Computed values

Ho$_6$Ni$_6$P$_{17}$ (No. 217) | PBE | ΔE$_f$: -0.8 eV/atom
In2Ga2SSe3 (R3m) | LAK | directionally averaged hole effective mass (harmonic mean): 0.289 m_0
LuIn$_3$ (No. 221), on the lattice of LaIn3 | PBEsol | B$_0$: 34 GPa
BaCoPdAs$_2$ (No. 119) | PW91 (remark: not the ground state) | DOS within ~0.2 eV of E$_F$: 0.739 states/eV per atom | DOS spin polarization near E$_F$: -3.14 %
SiO$_2$ (No. 182), +0.75% biaxial strain in the (11-20) plane | PBE | theoretical energy gap: 5.4 eV; vs lab value: unstrained SiO2 (quartz, P3121): band gap = 9.0 eV (approximate)
NaCa$_4$AsO$_3$ (No. 187) | MACE-MPA-0 (machine-learned potential) | lowest zone-center optical phonon frequency (negative if imaginary): -85.15 1/cm
SnPtS3Se (P3m1), +0.8% biaxial strain in the (0001) plane | PBE+D3(BJ) | atomic volume: 21 Å3/atom
ordered Hg$_{0.5}$Zn$_{0.5}$Se (No. 156) | PBEsol | lowest zone-center optical phonon frequency (negative if imaginary): 28.43 1/cm
YInAl2N4 (P4/mmm) | PBEsol | atomic volume: 11 Å3/atom
ordered InP$_{0.5}$As$_{0.5}$ (No. 115), -1.2% biaxial strain in the (001) plane | PBE+D3 | atomic volume: 27 Å3/atom
MgSnN2 (P-6m2) | PBE (remark: doubtful) | DOS within ~0.2 eV of E$_F$: 0.047 states/eV per atom
Cu$_5$NiSn$_2$ (No. 38), -3% biaxial strain in the (010) plane | PBEsol | theoretical energy gap: 0.0 eV
Fe$_2$OSe (No. 65) | r2SCAN | DOS within ~0.4 eV of E$_F$: 0.365 states/eV per atom | largest atomic spin magnetic moment: 2.945 μB
NaLi$_2$CuTiSe$_4$ (No. 111), -2% biaxial strain in the (001) plane | PBE (remark: doubtful) | electron effective mass: 1.24 m_0
Co$_2$ZrSi$_6$ (No. 164) | PET-OMat-S (machine-learned potential) | lowest zone-center optical phonon frequency (negative if imaginary): 112.6 1/cm
Ho$_2$Co$_2$Pb (No. 127) | PBE | atomic volume: 20 Å3/atom